Calculated properties

1. magnesia (Fm-3m), H-vacancy pair (H_i–Vac_Mg), charge -1, C4v symmetry, atom: the defect's H, with 1 O as neighbours: r²SCAN single-atom spring constant k_max along the stiffest direction with all other atoms clamped 42.1 eV/Å², on-site force constant along the intermediate principal axis (all other atoms fixed) 2.41 eV/Å², on-site force constant along the softest direction (all other atoms fixed) 2.39 eV/Å², harmonic zero-point energy difference (H minus D) 88 meV
2. 4H-carborundum (P6_3mc), C-B pair (C_i–B_Si), 4H polytype, charge -1, Cs symmetry, atom: the defect's B, with 3 C as neighbours: r²SCAN single-atom spring constant k_max along the stiffest direction with all other atoms clamped 41.5 eV/Å², on-site force constant along the intermediate principal axis (all other atoms fixed) 28.0 eV/Å², on-site force constant along the softest direction (all other atoms fixed) 13.4 eV/Å²